Calculated properties

Calculations on Ca4NPTe (Cmcm, orthorhombic) with SOGGA11 yield a m_h* (harmonic average over directions) of 0.348 m_0.

With GGA-PBEsol, we obtain for Ba2Se3 (I41md, tetragonal) (remark: without LO-TO splitting) a highest Γ-point phonon frequency of 251 1/cm.